Calculated properties

## As2 Na5 Rb1 (Immm), (010) face, 13.4 Å thick
sX-LDA results
ionization energy: 2.8 eV

## B2 Pb1 Se4 (I422), (100) face, 7.4 Å thick
DFT-HSE06 results
ionization energy: 6.1 eV

## PdSnSe4, sheet
DFT-PBEsol results
ionization energy: 5.6 eV

## Cs2CrF6 (Fm-3m), (110) surface, 6.3 Å film
DFT-r2SCAN results
ionization energy: 6.4 eV

## H4 Ni1 Rb2, film, in (100) orientation,, around 9 Å in thickness, indices relative to the ordered structure's axes, outermost H exchanged for Cl
HLE16 results
ionization energy: 6.9 eV

## Ca1 Mg1 Sb2, film, in (100) orientation,, ~9 Å slab cut parallel to the {100} planes of the tetragonal parent structure
DFT-HSE06 results
ionization energy: 3.9 eV

## Br6 Pb1 Rb1 Tl1 (P312), (11-20) face, 3.8 Å thick
DFT-HSE06 results
ionization energy: 7.2 eV

## Cd4ZnS5, (010) film, about 10 Å thick ({110} on the underlying cubic axes), with O for the outermost S
HSEsol results
ionization energy: 6.1 eV